crystal	space group	system	theory	remark	result
surface-bound H2O on aluminum-terminated NiAl(100)	-	-	r2SCAN+rVV10//rev-vdW-DF2	the same calculation in rev-vdW-DF2 missed its lab check on binding energies	adsorption Gibbs free energy ΔG_ads(T, p) at T = 200 °C and p = 10 Pa, harmonic approximation 0.09 eV; adsorption Gibbs free energy ΔG_ads(T, p) at T = 300 °C and p = 10 Pa, harmonic approximation 0.31 eV; adsorption Gibbs free energy ΔG_ads(T, p) at T = 400 °C and p = 10 Pa, harmonic approximation 0.52 eV
beta-Si3N4	-	silver interstitial defect (Ag_i), charge -2, spin 1/2, about Cs symmetry, nucleus: Si with 4 N at 1.67 to 1.74 Å, 5.55 Å from the atom with the most spin	r2SCAN on HSE06 geometries	this charge is never the stable one; the isotropic part lacks core polarization	A_iso(²⁹Si) -15.3 MHz; anisotropic part b of the silicon-29 hyperfine interaction (where A∥ = a + 2b) -0.90 MHz
gas-phase proton-transfer reaction SiCl3OH + H2O → SiCl2(OH)2 + HCl	-	-	PBE0-D3(BJ)//ωB97X-D3(BJ)	-	enthalpy of reaction at 298 K -16.8 kJ mol⁻¹
zirconium carbide ZrC	Fm-3m	vacancy-mediated rhenium diffusion, replacing zirconium, with a zirconium-site vacancy as its partner	optB86b-vdW on r2SCAN geometries	not checked against measurements; a lower path may be missing; activation energies built on it missed their lab check	migration barrier in all three dimensions 5.29 eV; energy of the highest solute–vacancy exchange transition state above the lowest-energy solute–vacancy pair 5.00 eV
amorphous gallium zinc oxide with an atomic Ga:Zn ratio of 1:1	-	Zn atom (neighbours O at 1.97, 2.03 and 2.14 Å; H at 1.55 Å; nearest metal Ga at 2.90 Å; 1.55 Å from the defect) at interstitial H (charge -1; as H on metal; nearest metals Zn at 1.6 Å, Zn at 2.2 Å, Zn at 2.4 Å, Zn at 2.8 Å and Ga at 2.8 Å)	LAK on r2SCAN geometries	such values missed their lab check; a learned potential made the glass; usually not the lowest form at this charge; includes a lasting rearrangement of the glass; the sign means little, as η is near 1	electric quadrupole interaction constant C_Q(⁶⁷Zn) -30.9 MHz; quadrupole asymmetry parameter η 0.95
aqueous complexation of [TeF3(OH)] by HF to produce [TeF4(H2O)]	-	-	PBE0-D3(BJ)/SMD//B3LYP-D4 with no outer waters	not checked against measurements, and ωB97M-V/SMD's mean absolute error on binding constants is 9.3 log units	log K value for the reaction at 25 °C 0.8
the reaction Rh(cyclo[CH2CHCHCHCHCH])(EtCp)* → Rh(EtCp)* + cyclo[CH2CHCHCHCHCH]* on Rh(100)	-	-	r2SCAN+rVV10//rev-vdW-DF2	the same calculation in rev-vdW-DF2 missed its lab check; an adsorbate's ring lies on the surface, and has nearly left its metal; the barrier may be far too high, as the path may not begin at the reactant's lowest pose	ETS − EIS, with the adsorbed reactant as initial state 0.89 eV
in-plane Cu diffusion at the Ir(111)/TiN(111) coincidence interface (N-terminated TiN)	-	16:13 heterointerface supercell, azimuthal angle 13.9°, misfit strain of 0.8% and 0.8% accommodated in TiN	r2SCAN	this method missed its lab check; an idealized interface	total activation energy for diffusion along [-101] 1.69 eV; total activation energy for diffusion along [1-21] 1.69 eV; change in diffusion activation energy from bulk to boundary (direction of lowest activation energy) -2.33 eV; lowest grain-boundary diffusion activation energy relative to bulk, including the segregation energy -3.25 eV
amorphous indium zinc oxide with an atomic In:Zn ratio of 1:5	-	Zn atom (bonded to 4 O at 1.95 to 2.03 Å), defect-free quenched configuration #5	r2SCAN with semicore states	such values missed their lab check; a learned potential made the glass	electric quadrupole interaction constant C_Q(⁶⁷Zn) 19.5 MHz
amorphous InGaZnO4 bearing 6.9 OH groups per square nanometer	-	C atom (in C3H10NOSn; bonded to 3 H and Sn) of the adsorbed product of the step O-SnMe(NMe2)2* + H2O → O-SnMe(NMe2)(OH)* + HNMe2 (earlier: SnMe(NMe2)3 binds at O-H and loses NMe2 as HNMe2), at a coverage of 0.86/nm²	r2SCAN ΔSCF on r2SCAN+rVV10 geometries	not checked against measurements; one small patch, and a learned potential made the glass; the surface is metastable, as it has a lower form; the product may have lower forms	core-level C 1s binding-energy shift (relative to C bonded to 3 H and Sn in gaseous SnMe(NMe2)3) -0.23 eV; initial-state part of the C 1s shift (relative to C bonded to 3 H and Sn in gaseous SnMe(NMe2)3) 0.59 eV; final-state (screening) part of the C 1s shift (relative to C bonded to 3 H and Sn in gaseous SnMe(NMe2)3) -0.82 eV
polar orthorhombic (Pca21) ZrO2 with Si on 3.12% of the cation sites and Sn on 3.12% of the cation sites	-	σ = 0, Zr30SiSnO64 SQS (one configuration), monodomain, direction 1 = longest axis, direction 3 = +P defined from the fluorite structure	r2SCAN	not checked against measurements	elastic stiffness C11 283 GPa; elastic stiffness C22 367 GPa; elastic stiffness C33 370 GPa; elastic stiffness C23 124 GPa; elastic stiffness C13 80 GPa; elastic stiffness C12 108 GPa
boundary diffusion of Y in hcp Ru along the (10-11)[1-210] symmetric tilt boundary	-	-	RPBE	the same calculation in r2SCAN missed its lab check	relative energy of substitutional Y, referenced to the most stable Y state there 0.00 eV; relative energy of the substitutional Y–vacancy pair on Ru sites, referenced to the most stable Y state there 0.95 eV